DFT results

Calculations on the intermediate in the aqueous cleavage of the Si-C bond of SiF3-CH3 (a cluster model of a low-k organosilicate) by HF (3 further explicit waters, etchant at 1 mol/L, associative path; at this point: adduct) with B3LYP-D4/C-PCM yield a Si(central)–C(leaving) bond length of 1.856 Å.